r2SCAN on HSE06 geometries run on β-N₄Si₃, Mn_{Si} center, charge -2, spin 5/2, about Cs symmetry, nucleus: N with 2 Si at 1.65 Å and 1 Mn at 1.98 Å, 1.98 Å from the atom with the most spin (remark: in a test radical the isotropic part was over 25% off the all-electron value) finished: a_iso(¹⁴N) = 1.84 MHz, dipolar hyperfine coupling T of ¹⁴N (A∥ = A_iso + 2T) = 0.36 MHz